Simulation summary

Ga₂O₃ (amorphous), Ga atom (bonded to 4 O; 3.84 Å from the defect) at an O vacancy (charge 0; the missing O was bonded to 3 Ga; nearest metals Ga at 1.5 Å, Ga at 1.7 Å, Ga at 2.0 Å, Ga at 2.8 Å and Ga at 3.1 Å) by HSE06 on r²SCAN geometries (remark: such values missed their lab check; a learned potential made the glass) → gallium-71 quadrupolar coupling C_Q 3.2 MHz
ordered Sc₀.₁₂₅Al₀.₈₇₅N (Cm), In at the Al position (In_Al), ordered alloy, Wyckoff position 2a, coordinated by 4 N at an average distance of 1.91 Å by r²SCAN with HSE06 band edges (remark: a charge may not be stable) → minimum stable charge q_min -2 e
hydroxylated (0001) surface of hexagonal La₂O₃ with 10.0 OH groups per nm², C atom (in C2H5S; bonded to 3 H and C) of reacted EtSH (split into C2H5S (on La) and H (on O)), surface coverage 0.83 nm⁻² by r²SCAN on r²SCAN+rVV10 geometries (remark: one of several forms of this termination; the surface is metastable, as it has a lower form; other products may be lower; a little less sure, as it converged slowly) → Bader charge on C in the core-hole state, including the charge of the hole -1.09 e, increase in the adsorbate's Bader electron population with the core hole (an overestimate of the charge transfer) 0.11
amorphous In-Ga-Zn oxide (In:Ga:Zn = 2:1:2), O atom (bonded to 3 In; 3.11 Å from the defect) at interstitial H (charge -1; as H on metal; nearest metals In at 1.8 Å, Zn at 1.8 Å, In at 3.0 Å, Zn at 3.1 Å and Zn at 3.2 Å) by HSE06 on r²SCAN geometries (remark: such values missed their lab check; a learned potential made the glass; usually not the lowest form at this charge) → electric quadrupole coupling constant C_Q of the O-17 nucleus 4.05 MHz
zinc-blende ZnS, interstitial O (Oᵢ), at the global minimum of its migration energy profile by r²SCAN (remark: not checked against measurements) → defect relaxation volume in charge state -2 at EF = E_VBM 10.9 Å³, relaxation volume for q = -2, EF at the CBM -7.8 Å³
aqueous cleavage of the Si-O bond of SiF2-O in the ring SiF2O(SiH2O)4 (a cluster model of SiO2) by HF with H3O⁺, 3 additional explicit water molecules, 1 M preassociated etchant, associative pathway by ωB97M-V/C-PCM//B3LYP-D4 (remark: this method missed its lab check; in ωB97M-V/SMD it lies below a neighboring minimum, so is no barrier from that side) → Gibbs free energy change from the isolated reactants to the second transition state (hydrogen transfer) at 25 °C 54.1 kJ/mol, Gibbs energy ΔG of the Si–O bond-breaking transition state TS3 at 25 °C referenced to infinitely separated reactants 50.4 kJ/mol
unimolecular gas-phase decomposition of the rearranged SiBrI₃ monocation to SiBrI₂⁺ + I by ωB97M-V//ωB97X-D3(BJ) (remark: not checked against measurements) → reaction energy for dissociation at 0 K 0.89 eV
SiO₂ on pseudomorphic Si₀.₇₅Ge₀.₂₅(001) with the in-plane lattice constant of Si, Si dangling bond (backed by two Si and one Ge, a model of the Pb1 centre) near the interface, 1.0 Å into the Si0.75Ge0.25 from interface 1, total charge 0, reaction: Si• + H2O → Si-OH + H by RPBE (remark: one path at one site in one model; the released atom ends up bonded, not free; an end point may not be fully relaxed; not checked against measurements) → Ea,fwd 1.97 eV, ETS − EFS 1.74 eV, reaction energy (negative = exothermic) 0.23 eV
Si(100)-(2×1), with one Cl on each dimer atom, C atom (in CH3; bonded to 3 H, and to Si of the surface) of reacted AlMe2(OiPr) (split into C4H10AlClO (with Cl from the slab, with no bond to the surface) and CH3 (on Si)), coverage 0.85 per nm² by PBEsol ΔSCF on r²SCAN+rVV10 geometries (remark: not checked against measurements; other products may be lower) → ΔBE(C 1s) vs. C bonded to 3 H and Al in AlMe2(OiPr)(g) -0.43 eV
Al-doped m-ZrO₂ (space group P21/c), 6.25 cat.% Al, with 1.56% compensating and 1.56% uncompensated vacancies on the O sites, zero stress, one Zr₃₀Al₂O₆₂ special quasirandom structure (SQS) by r²SCAN+rVV10 (remark: not checked against measurements) → energy referenced to the polar Pca21 structure -9.5 meV per formula unit
methylated amorphous SiO₂ with 2.8 × 10¹⁴ Si-CH₃/cm² and 1.4 × 10¹⁴ OH/cm² (SiOCH model), reaction O-H* + BCl3 → O-BCl2* + HCl, 1.45 nm² of surface per supercell by ωB97M-V//r²SCAN+rVV10 (remark: r2SCAN+rVV10 missed its lab check on barriers; one patch of a glass that a learned potential made; the slab may have a lower form) → activation energy Ea referenced to the adsorbed state 0.77 eV, transition-state energy referenced to the reactants at infinite separation 0.23 eV
slab model of the monoclinic ZrO₂ (111) surface (P21/c, free-standing, 2 cation layers), each surface carrying 4 added H₂O per 49 Å² by LDA on r²SCAN+rVV10 geometries (remark: not checked against measurements) → E_rel w.r.t. monoclinic P21/c bulk and H₂O(g) at 0 K -393.3 meV per cation
clean tungsten (110) surface, reaction [CH2O]* + Hf(NMe2)4 → NMe2* + [CH2O]Hf(NMe2)3* (Hf(NMe2)4 = tetrakis(dimethylamido)hafnium) at a full inhibitor layer of trimethoxy(propyl)silane (bound by Si(nPr)(OMe)3 → SiC5H13O2* + CH2O* + ½ H2; 2.0 per nm²), 1.48 nm² periodic slab, gas held at 10 Pa by transition-state theory on rev-vdW-DF2//r²SCAN+rVV10 (remark: not checked against measurements; an unconfirmed saddle; the product can fall back, so it assumes a further step that takes 1 s; with estimated vibrations) → log₁₀ of the net reaction rate per surface site (s⁻¹) at 150 °C, side reactions ignored -31.4, log₁₀ of the net reaction rate per surface site (s⁻¹) at 250 °C, side reactions ignored -29.2, log₁₀ of the net reaction rate per surface site (s⁻¹) at 350 °C, side reactions ignored -27.6
clean TiN(100), C atom (bonded to 3 H and Si; one of 2 alike) of intact adsorbed SiMe2(NMe2)2, surface coverage 0.86 nm⁻² by PBEsol ΔSCF on r²SCAN+rVV10 geometries (remark: its lab check passed, but had no case like this; the hole is probably overscreened in this small cell) → C 1s BE (vs. EF, one-point calibration to experiment) 285.77 eV
the aqueous conversion of [YF4(OH)(H2O)]²⁻ (octahedral, singlet) to [YF4(OH)(H2O)2]²⁻ (pentagonal bipyramidal, singlet), balanced by liquid water by ωB97M-V/SMD//B3LYP-D4 with 12 explicit outer waters and a learned potential's vibrations (remark: not checked against measurements; unsure by about 10 kJ/mol) → standard Gibbs free energy change at 25 °C 33.0 kJ/mol
TiSi (Pnma), free-standing 0.54 nm thick (010) film, 3 monolayers by r²SCAN (remark: this method missed its lab check on elements' work functions) → workfunction ϕ 4.11 eV
amorphous TiO2 with 4.1 OH per nm², reaction MoCl5 → MoCl4* + Cl* at a full inhibitor layer of aniline (bound by aniline + OH* → C6H6N* + H2O; 2.7 per nm²), less one molecule per cell,, 1.46 nm² cell, gas at 10 Pa by transition-state theory on HSE06-D3(BJ)//r²SCAN+rVV10 (remark: not checked against measurements; one patch of a glass that a learned potential made; with estimated vibrations) → log10 of the rate constant from the adsorbed state in s⁻¹ at 400 °C 3.5
OH-terminated amorphous Al₂O₃ (7.2 OH nm⁻²), N atom (bonded to C and N, and to Al of the surface) of intact adsorbed 1,2,4-triazole, surface coverage 0.90 nm⁻² by HSE06 ΔSCF on r²SCAN+rVV10 geometries (remark: not checked against measurements; one small patch, and a learned potential made the glass; the surface is metastable, as it has a lower form) → core-level N 1s binding-energy shift (relative to N bonded to C and N in gaseous triazole) 0.27 eV
monoclinic-phase HfO₂(001) capacitor with Ti₃AlC(001) electrodes, O atom (bonded to 3 Hf at 2.04 to 2.21 Å; 3.1 Å from the defect's centre; 4.3 Å into the monoclinic HfO2(001) from the electrode's outer plane) at Al on Hf's site (2.8 Å into the monoclinic HfO2(001) from the electrode's outer plane) in a stack by PBEsol ΔSCF on r²SCAN geometries (remark: atoms' shifts narrowly missed their lab check; one small model of the interface; the stack's own moments are left out) → defect-induced shift in the O 1s binding energy of the same atom -0.30 eV, O 1s chemical shift due to initial-state effects, relative to the same atom in the defect-free system -0.46 eV, final-state component of the O 1s CLS vs. the same atom in the defect-free cell 0.16 eV
gas-phase reaction BH2(vinyl) → BH2 + vinyl by PBE0-D3(BJ) (remark: not checked against measurements) → bond dissociation enthalpy (BDE) at 298 K 481.8 kJ/mol, reaction entropy at a temperature of 298 K and a pressure of 1 bar 163 J/(mol K)
reaction Ni(CO)4* → Ni(CO)3* + CO* on Ni/Si-terminated NiSi(111) precovered with 2.6 H per nm², slab area 1.16 × 10⁻¹⁴ cm² per cell by rev-vdW-DF2 (remark: this method missed its lab check on clean surfaces' barriers; only an estimate, as no saddle converged) → transition-state level on the energy profile, with the gas-phase reactant as zero -0.82 eV
CoSi (P2₁3), free-standing 0.66 nm thick (100) film, 12-atomic-layer slab, both sides Co/Si-terminated and cleaved 0.87 Å above the next Co/Si plane, top side covered by an ordered O overlayer (5.2 atoms nm⁻²), at 300 K, current parallel to the more conductive in-plane <100> axis by PBEsol on rescaled r²SCAN geometries (remark: not checked against measurements) → ballistic conductance per width G/W at -0.2 eV relative to the Fermi level 1.96 G₀/nm, ballistic conductance per width G/W at -0.1 eV relative to the Fermi level 1.70 G₀/nm, ballistic conductance per width G/W at +0.1 eV relative to the Fermi level 2.58 G₀/nm, ballistic conductance per width G/W at +0.2 eV relative to the Fermi level 3.37 G₀/nm
the reaction SiH2OC(CF3)(CHC(CF3)(O))* → hfac* + SiH2* on Ir(211), hfac: hexafluoroacetylacetonate by harmonic transition-state theory on r²SCAN+rVV10//rev-vdW-DF2 (remark: the same calculation in rev-vdW-DF2 missed its lab check on barriers; a pose with a barely broken bond is lower) → 200 °C forward rate constant, log10(k/s⁻¹) 0.7, 300 °C forward rate constant, log10(k/s⁻¹) 2.9, 400 °C forward rate constant, log10(k/s⁻¹) 4.4
Pca2_1 HfO₂ (011) slab in vacuum (8 cation layers), c as polar axis, peroxo groups on both surfaces from 1 additional O per 37 Å² on each by HSE06 on r²SCAN+rVV10 geometries (remark: not checked against measurements; includes the effect of the field from its faces' net charge; it may have no barrier to the lower form; rough, as the bare film leaves this phase; only metastable) → chemisorption energy per O from O₂ as a peroxo species on the bare film (negative when favoured) 1.205 eV
non-polar orthorhombic (Pbcn) HfO2 with Ti on 6.25% of the cation sites, clamped to the polar phase's (111) plane at +2% biaxial strain, in its own lowest orientation, one quasi-random Hf30Ti2O64 cell by PBEsol (remark: not checked against measurements) → smallest pseudocubic lattice constant 4.973 Å, intermediate pseudocubic lattice constant 5.149 Å, longest pseudocubic lattice parameter 5.533 Å
the gas-phase dissociative electron attachment e⁻ + SnF2I → SnF2 + I⁻ by PBE0-D3(BJ)//ωB97X-D3(BJ) (remark: not checked against measurements) → 0 K thermochemical threshold energy -2.30 eV
OH⁻ pathway for Si–N cleavage of the SiO_xN_y model cluster Si(OSiH₃)₂(OH)-NHSiH₃ in water, 3 added explicit waters, c(etchant) = 1 mol/L, along the associative path by PBE0-D3(BJ)/SMD//B3LYP-D4 (remark: this method missed its lab check) → Gibbs free energy of the reactant complex relative to the separated reactants at 25 °C -8.5 kJ/mol, free energy of TS1 (Si–O formation with H transfer) relative to the isolated reactants at 25 °C 42.1 kJ/mol, G_rel of the 1st intermediate (adduct, T = 25 °C, referenced to separated reactants) 6.3 kJ/mol, Gibbs free energy change from the isolated reactants to the second transition state (hydrogen transfer) at 25 °C 38.9 kJ/mol, Gibbs free energy of the second intermediate (adduct) relative to the separated reactants at 25 °C 33.9 kJ/mol, ΔG of the product complex vs. separated reactants (25 °C) -43.3 kJ/mol
Mo2N (I41/amd), randomly placed N vacancies, 3.1 per 100 lattice sites, or 9% of the N sites, atoms at rest, averaged over directions by r²SCAN + Kubo-Greenwood on PBEsol geometries (remark: not checked against measurements; the perfect host distorts too; even the perfect host changes shape in PBEsol, so it may not keep this structure) → residual (zero-temperature) resistivity 56.5 μΩ cm, specific residual resistivity of the defects ρ0/c 18 μΩ cm per % of sites
polar Pca2₁ Hf₀.₅Zr₀.₅O₂ containing Mg on 3.12% of cation sites together with compensating O-site vacancies on 1.56% of O sites, coherently strained (001) film, 0% biaxial, disorder represented by one Zr₁₆Hf₁₅MgO₆₃ quasirandom cell, single ferroelectric domain, 1-axis long, 3-axis parallel to the fluorite-referenced polarization by PBEsol (remark: not checked against measurements) → e33 -1.27 C/m², e31 -1.35 C/m², e32 -1.51 C/m², e15 -0.22 C/m², e24 0.71 C/m²
amorphous InGaO_x (In/Ga = 1/2), O atom (bonded to 1 In and 3 Ga at 1.87 to 2.53 Å), quenched sample no. 1, free of defects by r²SCAN (remark: such values missed their lab check; a learned potential made the glass) → electric quadrupole coupling constant C_Q of the O-17 nucleus 4.08 MHz, electric field gradient asymmetry parameter 0.50
pair of neutral Mg and Ni atoms in vacuum, lowest state found, a positive value means Ni is the positive end of the dipole by scalar-relativistic r²SCAN → electric dipole moment μ(r = 0.15 Å) -4.08 D, electric dipole moment μ(r = 0.2 Å) -4.22 D, electric dipole moment μ(r = 0.25 Å) -4.06 D, electric dipole moment μ(r = 0.3 Å) -0.35 D, electric dipole moment μ(r = 0.35 Å) 0.14 D, electric dipole moment μ(r = 0.4 Å) 0.47 D
O interstitial in amorphous In-Ga-Zn-O (In:Ga:Zn = 1:3:6), at a site where it rests at charge 0 as a peroxide ion, with O bonded to Ga at 1.94 Å, Ga at 1.97 Å, Zn at 2.35 Å, and O bonded to Zn at 2.06 Å, Zn at 2.32 Å, Zn at 2.49 Å, Fermi level at the conduction band minimum, against ½O2 by HSE06 (relaxed in HSE06) (remark: a learned potential made the glass; not checked against measurements, and a related check on crystals missed; one site in one model; a lower form of another sort isn't counted) → formation energy in charge state -1 0.13 eV